Computed values

rev-vdW-DF2//r²SCAN+rVV10 gives the etch step (*O)2SiF2 + HF(g) + H2O(g) → (*O)SiF3 + *OH + H2O(g) (HF breaking the Si-O back bond, with H2O as the proton's relay; once the site has reacted with 1 HF) on OH-covered amorphous SiO₂ (4.1 nm⁻²) (starting geometry around one Si atom: Si-F bonds of 1.57 and 1.57 Å, Si-O bonds of 1.61 and 1.61 Å, in a cell of 1.45 nm²) (remark: r2SCAN+rVV10 missed its lab check on barriers; one patch of a glass that a learned potential made; one site of one small amorphous model; the surface is metastable, as it has a lower form) a reaction barrier with respect to the adsorbed reactant of 0.84 eV, an ETS − E_separated reactants of -0.45 eV and a reverse barrier from the adsorbed products of 0.83 eV. RPBE//r²SCAN+rVV10 predicts that the etch step (*N)2(*NH)SiF + CHF3(g) → (*N)2SiF2 + *NH(CHF2) (CHF3 breaking the Si-N back bond (to *NH)) on beta-Si₃N₄ (0001) surface bearing 6.0 NH₂ and 6.0 NH per nm² (simulation cell with a 1.50 nm² cross-section parallel to the surface) (remark: r2SCAN+rVV10 missed its lab check on barriers) has a reaction barrier with respect to the adsorbed reactant of 5.09 eV, an ETS − E_separated reactants of 5.24 eV, a reverse activation energy of 1.21 eV and an overall barrier height, max(Ej − Ei) for state j after state i of 5.24 eV. HSE06-D3(BJ)//r²SCAN+rVV10 predicts that the reaction Si4H10(g) → Si2H5* + Si2H5* (dissociative adsorption; the two halves go to facing atoms of two dimer rows) at whichever two nearby dimer atoms give the lowest path (bare Si and bare Si) on clean Si(001)-2×1 (2.36 nm² cell) (remark: r2SCAN+rVV10 missed its lab check on barriers; a lower path may exist; a state with two lone dangling bonds may have a lower, spin-polarized form) has an activation energy with respect to the adsorbed reactant of 0.35 eV, an ETS − E(separated reactants) of -0.94 eV, a reverse activation energy of 1.84 eV and an overall kinetic barrier (largest cumulative energy climb between any state and a later one) of 0.35 eV. rev-vdW-DF2//r²SCAN+rVV10 predicts that the reaction PH* → P* + H* (decomposition of an adsorbed fragment; the group's H moves to a surface Ge atom that is two bonds from its site) bridging the two atoms of one dimer (Ge and Ge) on otherwise clean Si(001)-2×1, with its top layer of Ge (2.36 nm² cell) (remark: r2SCAN+rVV10 missed its lab check on barriers) has a forward activation energy of 1.34 eV and a reverse activation energy of 1.03 eV.